Calculated properties

Calculations on tetragonal Ba$_2$Ag$_2$CoO$_2$Se$_2$ (No. 139) with PET-OMat-S (machine-learned potential) (remark: without LO-TO splitting) yield a highest zone-center phonon frequency of 351 cm⁻¹. With HSE06, we obtain for TaNbBi2O10 (Amm2) (remark: without LO-TO splitting) a highest zone-center phonon frequency of 939 cm⁻¹. Calculations on orthorhombic Li$_5$NBr$_2$ (No. 71) (shear strain of +3.38% between the [010] and [100] directions) with LDA (remark: without LO-TO splitting) yield a highest zone-center phonon frequency of 695 cm⁻¹. Calculations on tetragonal NbRuPtAl (No. 119) with HSE06 (remark: without LO-TO splitting) yield a highest zone-center phonon frequency of 324 cm⁻¹. With PET-MAD-S 1.6 (machine-learned potential), we obtain for CsK2P (Fm-3m) (remark: without LO-TO splitting) a highest zone-center phonon frequency of 130 cm⁻¹. Calculations on rhombohedral LaNi$_2$Si (No. 166) with GGA-PBEsol (remark: without LO-TO splitting) yield a highest zone-center phonon frequency of 377 cm⁻¹. Calculations on In6P2AsSb3 (P3m1) with GGA-PBEsol (remark: without LO-TO splitting) yield a highest zone-center phonon frequency of 299 cm⁻¹. Calculations on monoclinic Au$_2$CdSnSeTe$_3$ (No. 8) with r²SCAN (remark: without LO-TO splitting) yield a highest zone-center phonon frequency of 194 cm⁻¹.